Calculated properties

compound	symmetry	theory	ΔEf [eV/atom]
RhCo8	I4/mmm, tetragonal	MACE-MPA-0 (machine-learned potential)	0.03